DFT results

According to DFT-HSE06, B on C's site next to B on Si's site in 4H-SiC in P63mc (4H polytype, charge -1, spin 1/2, on the hexagonal site of Si and the quasi-cubic site of C, about Cs symmetry, nucleus: C with 1 B at 1.70 Å and 3 Si at 1.90 to 1.91 Å, 2.92 Å from the atom with the most spin, mean of 2 alike) has an isotropic ¹³C hyperfine coupling constant of 13.8 MHz, a dipolar ¹³C hyperfine coupling constant T (A∥ = a_iso + 2T) of 5.42 MHz, a Voronoi spin population of the atom of 0.050 electrons, an atomic s spin population ρs (PAW sphere) of 0.003 electrons and a spin-up minus spin-down p occupation in the atom's PAW sphere of 0.025 electrons.